Q: What does transition-state theory on r2SCAN+rVV10 give for the etch step (*CH2)2(*O)SiF + HCl(g) → (*CH2)(*O)SiClF + *CH3 (HCl breaking the Si-C back bond; CH2 in place of two of the site's O neighbours) on α-cristobalite SiO2(101) with 4.9 single silanols per nm² (1.63 nm² cell) (remark: this method missed its lab check on barriers)?
A: The log10 of the rate of crossing the barrier in s⁻¹ (from the gas at 1 Torr, per free site, 25 °C) is -24.4, the log10 of the rate of crossing the barrier in s⁻¹ (from the gas at 1 Torr, per free site, 250 °C) is -13.0, the log10 of the rate of crossing the barrier in s⁻¹ (from the gas at 1 Torr, per free site, 600 °C) is -6.9, the log10 of the rate constant of crossing the barrier in s⁻¹ (from the adsorbed state, 25 °C) is -22.6, the log10 of the rate constant of crossing the barrier in s⁻¹ (from the adsorbed state, 250 °C) is -7.8 and the log10 of the rate constant of crossing the barrier in s⁻¹ (from the adsorbed state, 600 °C) is 0.0.

Task: estimate the harmonic transition-state theory on RPBE//rev-vdW-DF2 result for the reaction of Ru(OH)* with H* forming Ru* and H2O* on Ru(10-15) (remark: the saddle is only one stage's, and another may be higher; DFT didn't follow the whole path).
Answer: log10 of the forward rate constant in s⁻¹ (200 °C, per site at unit coverages) 0.9, log10 of the forward rate constant in s⁻¹ (300 °C, per site at unit coverages) 3.1, log10 of the forward rate constant in s⁻¹ (400 °C, per site at unit coverages) 4.7 and log10 of the backward rate constant in s⁻¹ (300 °C, per site at unit coverages) 8.1

Q: What does r2SCAN molecular dynamics give for one impact of a neutral 25 eV Ar atom on chlorinated monoclinic HfO2(-111), with 2.3 terminal Cl and 6.9 bridging Cl per nm² (incident along the normal, aimed at a point 0.1 Å from the highest atom, which is Cl, on a line that passes 0.07 Å from Cl 2.1 Å above the top and 0.70 Å from Hf 0.2 Å below the top, slab at 0 K, depths below the host's highest atom, negative above it) (remark: one trajectory, not a mean)?
A: The depth of the projectile (at 78.6 fs) is -3.62 Å, the depth of the projectile (at 115.4 fs) is -4.01 Å, the depth of the projectile (at 154.4 fs) is -4.42 Å and the depth of the projectile (at 193.4 fs) is -4.83 Å.

Task: estimate the HSE06 result for Se_O in ZnGaInO4 [P2/m, no. 10] (ordered cation arrangement, at the O site with 1 Ga and 3 In nearest neighbours, mean distance 2.15 Å, net magnetization 1 μB in charge state +3 and 0 μB in charge state +2, metastable structure in charge state +2) (remark: it has rearranged away from the named sites; one charge is never the lowest (negative U); an unsure charge correction).
Answer: mass-weighted displacement ΔQ between the charge states (+3/+2) 8.81 amu^½ Å and largest displacement of an atom between the charge states (+3/+2) 0.79 Å

Q: What does DD-RSH-CAM give for Ag on Zn's site in wurtzite ZnO [P63mc] (remark: this method missed its lab check)?
A: The highest stable charge is 1 e and the lowest stable charge is -1 e.

Task: estimate the transition-state theory on rev-vdW-DF2//r2SCAN+rVV10 result for the reaction [C5H7O2]* + RuCpEt(CO)2 → [C5H7O2]Ru(C5H5)Et(CO)* + CO (RuCpEt(CO)2 = dicarbonyl(cyclopentadienyl)(ethyl)ruthenium) at a full inhibitor layer of acetylacetone (enol) (bound by Hacac + NH2* → C5H7O2* + NH3; 3.4 per nm²) on amorphous Si3N4 with 4.3 NH2 and 4.3 NH per nm² (1.16 nm² cell, gas at 10 Pa) (remark: not checked against measurements; an unconfirmed saddle; its edge-sharing tetrahedra may be unusually reactive; one patch of a glass that a learned potential made; the slab has a lower form; with estimated vibrations).
Answer: log10 of the net rate per site in s⁻¹, ignoring competing reactions (150 °C) -22.3, log10 of the net rate per site in s⁻¹, ignoring competing reactions (250 °C) -18.6 and log10 of the net rate per site in s⁻¹, ignoring competing reactions (350 °C) -16.0

Task: estimate the r2SCAN+rVV10 result for a neutral C atom on Si's site in clean Si(001)-2×1, strained by −1.5% in its plane (2.29 nm² cell).
Answer: mean length of the C atom's bonds to the host (in the sixth atomic layer) 1.99 Å and mean length of the C atom's bonds to the host (in the ninth atomic layer) 2.00 Å

Q: What does rev-vdW-DF2 give for CCCHO adsorbed on the Mo(321) surface?
A: The shortest bond from adsorbate C to surface Mo is 2.10 Å, the shortest bond from adsorbate O to surface Mo is 2.10 Å, the longest C-C bond length within the adsorbate is 1.46 Å, the C-H bond length within the adsorbate is 1.09 Å and the C-O bond length within the adsorbate is 1.40 Å.

Task: estimate the PBEsol on HSE06 geometries result for Ga on Si's site next to a vacancy of Si in diamond cubic Si [Fd-3m] (charge -1, spin 1, about C3v symmetry, nucleus: Si with 4 Si at 2.36 to 2.37 Å, 3.98 Å from the atom with the most spin, mean of 3 alike).
Answer: net spin on the atom (in its Voronoi cell) 0.025 electrons

Task: estimate the r2SCAN+rVV10 result for an inhibitor layer of ethanethiol (bound by EtSH → C2H5S* + ½ H2) on bare TiN(100) (1.78 nm² cell) (remark: this method missed its lab check on layers' densities and losses).
Answer: saturation coverage (until sites run out or further molecules gain over 0.6 eV less than the first) 5.0 molecules per nm²

Task: estimate the HSE06 result for Ga_Zr in monoclinic ZrO2 [P2_1/c, no. 14] (defect charge of -1).
Answer: on-site force constant of Ga (softest direction) 9.6 eV/Å², on-site force constant of Ga (intermediate direction) 11.2 eV/Å² and on-site force constant of Ga (stiffest direction) 15.2 eV/Å²

Q: What does r2SCAN on r2SCAN+rVV10 geometries give for a free-standing brookite TiO2(001) slab with 6 cation layers (indexed in a 9.2 × 5.4 × 5.1 Å basis, double-sided H2O adsorption, 1 per side per 50 Å² cell) (remark: not checked against measurements; these methods wrongly put other TiO2 phases below rutile)?
A: The energy relative to the bulk rutile (P42/mnm) phase and free H2O at 0 K is 161.2 meV per cation and the energy of the crystal that it was cut from relative to the bulk rutile (P42/mnm) phase is -28.7 meV per cation.

Q: What does ωB97M-V/SMD//B3LYP-D4 with no outer waters give for the aqueous conversion of [MoO3(C2H3O2)(C2H4O2)]⁻ (distorted octahedral, singlet, ligand bound by 3 carboxyl O, protonated at carboxyl O) to [MoO2(C2H3O2)2(OH)(H2O)]⁻ (octahedral, singlet, ligand bound by 2 carboxyl O) (balanced by liquid water; ligand, in any protonation state: acetate) (remark: not checked against measurements)?
A: The standard Gibbs energy change at 25 °C is 12.9 kJ/mol.

Q: What does LC-ωPBE-D3(BJ)/SMD//B3LYP-D4 give for silicon–chlorine bond cleavage by H3PO4 in aqueous media on a halogen-etched silicon surface modeled as a Si(SiH3)3–Cl cluster (3 extra explicit H2O, [etchant] = 1 M, associative pathway) (remark: this method missed its lab check; rough, as its top isn't a saddle)?
A: The Gibbs energy barrier at 25 °C (largest rise from the reactants or any minimum reached first) is 73.4 kJ/mol and the log10 of the Eyring rate per bond in s⁻¹ (25 °C, 1 mol/L of etchant) is -0.1.

Task: estimate the rev-vdW-DF2//r2SCAN+rVV10 result for the reaction SiCl3* + H* → SiCl2* + HCl(g) (elimination from an adsorbed fragment; the group's Cl leaves with the other site's H, and its Si atom bonds to that site) at neighbouring atoms of two dimers in one row (Ge-SiCl3 and Ge-H) on Si(001)-(2×1) with all other surface sites capped by H (2.36 nm² simulation cell) (remark: not checked against measurements).
Answer: reaction energy (to the separated products) 1.69 eV, reaction energy (to the adsorbed products, before desorption) 1.50 eV and desorption energy of the gaseous product 0.19 eV

Q: What does PBEsol ΔSCF on r2SCAN+rVV10 geometries give for an O atom (bonded to H, and to 3 Cu of the surface) of intact adsorbed OH on bare Cu(111) (coverage 1.14 per nm²) (remark: not checked against measurements)?
A: The core-level O 1s binding-energy shift (relative to O bonded to 2 H in gaseous H2O, after adding the adsorbate-free surface's work function) is -3.69 eV.